DFT results

Calculations on the (10-10) surface of MoC (P63/mmc) (12.6 Å film) with PBE yield a calculated band gap of 0.00 eV. Experiment gives bulk MoC (NaCl type, Fm-3m) a band gap of 0 eV (a metal, no gap). With r2SCAN, we obtain for a (001) film of O2 Si1 (about 9 Å thick, with S for the outermost O) an ionization potential (IP) of 7.37 eV. Calculations on orthorhombic Al1 Ga1 Sb2(010) (Pmc2$_{1}$, orthorhombic) (7.5 Å film) with PBE (remark: doubtful: it includes the strain energy of another functional's geometry) yield a γ$_{surf}$ of 0.48 J/m^2. Calculations on fluorine incorporated on the oxygen sublattice (F$_{O}$) (next to 3 Al) in hexagonal Al1 Ga1 In2 O6 (P-6m2, hexagonal) (16.7% F) with r2SCAN yield a cell length a of 3.413 Å, a cell length c of 11.87 Å, an average nearest-neighbor distance at the 3-coordinate dopant site of 1.970 Å and a change in cell volume per atom of 6.596 %. Calculations on a neutral titanium vacancy defect (v$_{Ti}$) (site 1 of 2) in orthorhombic H3 Ti2 Zr1 (Ama2, orthorhombic) (24-atom cell) with PBE yield a mean radial displacement of the defect's first coordination shell (positive outward) of -0.135 Å and a maximum atomic displacement in the host lattice of 0.213 Å. Calculations on a (110) film of BaTe (about 10 Å thick) with r2SCAN+rVV10 yield a calculated band gap of 1.82 eV. With r2SCAN, we obtain for gallium incorporated on the tin sublattice (Ga$_{Sn}$) in cubic Ni4 Sn1 Zr1 (F-43m, cubic) (1 in 4) a ΔE$_{sub}$ of -0.32 eV. With PET-OMat-S (machine-learned potential), we obtain for a neutral N vacancy (site 1 of 3) in Sc3In2N5 (C2/m) (30-atom cell, from the pure elements) a formation enthalpy of 2.48 eV. With PBE, we obtain for a (0001) film of Fe3Co2 (about 8 Å thick ({111} on the underlying cubic axes)) a N(E) within ~0.2 eV of E$_{F}$ of 0.847 states/eV per atom, a degree of spin polarisation around E$_{F}$ of -63.23 % and a highest spin magnetic moment among all atomic sites of 2.627 μB. With PBEsol, we obtain for the (110) surface of InN (F-43m) (10.6 Å film) a CBM depth below vacuum of 4.86 eV. In the lab, InN (P63mc) shows an electron affinity of 5.8 eV. Calculations on a neutral C interstitial in Co (Fm-3m) (27-atom cell) with PBEsol yield a maximum atomic displacement in the host lattice of 0.098 Å. Calculations on a neutral Ta-on-Al antisite (site 1 of 6) in Ti2TaNbAl12 (Pmmm) (32-atom cell, from the pure elements) with r2SCAN+rVV10 (remark: doubtful: it includes the strain energy of another functional's geometry) yield a formation enthalpy of 0.88 eV.